formula, case, method, remark, energy relative to the polar Pca21 film [meV per formula unit]
monoclinic (P21/c) Hf0.5Zr0.5O2 with Ce on 12.5% of the cation sites, "clamped to the polar phase's (001) plane at 0% biaxial strain, in its own lowest orientation, one quasi-random Hf14Zr14Ce4O64 cell", r²SCAN+rVV10, not checked against measurements, -4.7
Be-doped tetragonal (P42/nmc) Hf0.5Zr0.5O2 with Be on 3.12% of cation sites and compensating vacancies on 1.56% of O sites, "Zr16Hf15BeO63 SQS supercell, one configuration, matched to the polar phase's (001) plane at -2% biaxial strain, own lowest-energy orientation", r²SCAN, the same calculation in r2SCAN+rVV10 missed its lab check, 18.1